{"compound": "ZnSnAsP", "space_group": "I2₁2₁2₁", "method": "HSE06 + spin-orbit coupling", "number density of carriers of each sign without doping at 600 K [per cm³]": 1.4e+14, "number density of carriers of each sign without doping at 900 K [per cm³]": 1.3e+16}
{"compound": "LaInPO", "space_group": "R3̄m", "method": "r2SCAN + spin-orbit coupling", "number density of carriers of each sign without doping at 900 K [per cm³]": 3.6e+15}
{"compound": "yttrium titanium oxysulfide", "space_group": "I4/mmm", "method": "HSE06 + spin-orbit coupling", "number density of carriers of each sign without doping at 900 K [per cm³]": 1.2e+15}
{"compound": "Sr5As2P6", "space_group": "C2/m", "method": "r2SCAN + spin-orbit coupling", "remark": "The undoped crystal's own electrons and holes change the coefficient by 10 μV/K or more up to 10¹⁸ per cm³ at 900 K, and the second set's often at heavier doping and lower temperature too. Those values hang on the gap, and on giving electrons and holes the same relaxation time. r2SCAN usually makes a gap too narrow. HSE06 gives these bands a gap of 1.70 eV", "number density of carriers of each sign without doping at 900 K [per cm³]": 6.4e+16}
{"compound": "AgHg₂BS₄", "space_group": "Pmn2₁", "method": "r2SCAN + spin-orbit coupling", "remark": "The undoped crystal's own electrons and holes change the coefficient by 10 μV/K or more up to 10¹⁸ per cm³ at 900 K, and the second set's often at heavier doping and lower temperature too. Those values hang on the gap, and on giving electrons and holes the same relaxation time. r2SCAN usually makes a gap too narrow. HSE06 gives these bands a gap of 1.63 eV", "number density of carriers of each sign without doping at 600 K [per cm³]": 2.5e+15, "number density of carriers of each sign without doping at 900 K [per cm³]": 1.3e+17}
{"compound": "Sr3Al2P4", "space_group": "C2/c", "method": "HSE06 + spin-orbit coupling", "number density of carriers of each sign without doping at 900 K [per cm³]": 3.2e+14}
{"compound": "half-Heusler ScAuSn", "method": "HSE06 + spin-orbit coupling", "number density of carriers of each sign without doping at 300 K [per cm³]": 1.1e+18, "number density of carriers of each sign without doping at 600 K [per cm³]": 1.5e+19, "number density of carriers of each sign without doping at 900 K [per cm³]": 4.6e+19}
{"compound": "SrSc₂S₄", "space_group": "Pnma", "method": "r2SCAN + spin-orbit coupling", "number density of carriers of each sign without doping at 900 K [per cm³]": 2.4e+15}
{"compound": "Bi2Te3-type In2Te3", "space_group": "R-3m", "method": "r2SCAN + spin-orbit coupling", "remark": "The undoped crystal's own electrons and holes change the coefficient by 10 μV/K or more up to 10²¹ per cm³ at 300 K, up to 10²¹ at 600 K and up to 10²¹ at 900 K, and the second set's often at heavier doping and lower temperature too. Those values hang on the overlap, and on giving electrons and holes the same relaxation time. r2SCAN can close a real gap. HSE06 gives these bands no gap", "number density of carriers of each sign without doping at 300 K [per cm³]": 7.6e+20, "number density of carriers of each sign without doping at 600 K [per cm³]": 7.9e+20, "number density of carriers of each sign without doping at 900 K [per cm³]": 8.5e+20}
{"compound": "InS", "space_group": "P-6m2", "method": "HSE06 + spin-orbit coupling", "number density of carriers of each sign without doping at 900 K [per cm³]": 8.4e+14}
{"compound": "NbAs", "space_group": "I41md", "method": "r2SCAN + spin-orbit coupling", "remark": "The undoped crystal's own electrons and holes change the coefficient by 10 μV/K or more up to 10²⁰ per cm³ at 300 K, up to 10²⁰ at 600 K and up to 10²¹ at 900 K, and the second set's often at heavier doping and lower temperature too. Those values, of which some even have their sign reversed, hang on the overlap, and on giving electrons and holes the same relaxation time. r2SCAN can close a real gap. HSE06 gives these bands no gap", "number density of carriers of each sign without doping at 300 K [per cm³]": 4.4e+19, "number density of carriers of each sign without doping at 600 K [per cm³]": 1.4e+20, "number density of carriers of each sign without doping at 900 K [per cm³]": 3e+20}
{"compound": "MgCd3Te4", "space_group": "I-42m", "method": "HSE06 + spin-orbit coupling", "number density of carriers of each sign without doping at 900 K [per cm³]": 4.3e+14}